First-principles data

Within r²SCAN, substitutional Co on the Cu site at the coincidence-site interface of Al-terminated θ-CuAl₂(001) and O-terminated α-quartz SiO₂(0001) (minimum-energy site, areal solute density 1/1.08 nm⁻², commensurate 3:5 surface cells, θ = 15°, ε(SiO₂) = 3.5%, -0.4%) (remark: an idealized interface, with no sites tried inside the SiO2; the partner has distorted) is found to have a shortest Co-Al distance from the solute of 2.34 Å, a shortest Co-Cu distance from the solute of 2.46 Å, a shortest Co-O distance from the solute of 3.21 Å and a Voronoi volume of the Co solute of 11.4 Å³.